crystal & symmetry & case & theory & remark & result \\
\hline
Al8CoLa2 & No. 123 & neutral antisite Al on the La sublattice, 33-atom supercell, referenced to the pure elements & HSE06 hybrid DFT & doubtful: it includes the strain energy of another functional's geometry & formation energy 2.8 eV \\
AlHf & - & (110)-oriented film, ≈12 Å thick, Hf → Ta substitution at the outermost Hf sites & DFT (PBEsol) & - & mean distance to the nearest neighbour 2.707 Å; height between the outermost atoms 10.39 Å; distance from a replaced site to the nearest atom of the rest of the film 2.695 Å \\
tolovkite (IrSbS) & - & S-site Br, 1 in every 8 substituted & HSE06 hybrid DFT & - & computed gap between filled and empty levels 0.000 eV \\
Al3IrMg2 & No. 166 & neutral antisite Mg on the Al sublattice, 24-atom supercell, referenced to the pure elements & r2SCAN+SOC & doubtful: it includes the strain energy of another functional's geometry & formation energy 0.5 eV \\
NiPd2Pt3Co4 & No. 123 & (110)-oriented surface, t_film = 5.6 Å & EAM (force field) & - & surface energy 2.2 J/m2 \\
AlPdMg2 & No. 194 & (11-20)-oriented surface, t_film = 10.9 Å & r2SCAN+D3(BJ)-ATM & doubtful: it includes the strain energy of another functional's geometry & surface energy 1.4 J/m2 \\
BaRh2Zn & R3m & neutral Rh-on-Zn antisite, 32-atom cell & BEEF-vdW & - & density of states within about 0.4 eV of the Fermi level 0.884 states/eV per atom \\
Ag2Au2Sr & No. 139 & (100)-oriented surface, t_film = 6.2 Å & vdW-DF3-opt2 & doubtful: it includes the strain energy of another functional's geometry & surface energy 1.0 J/m2 \\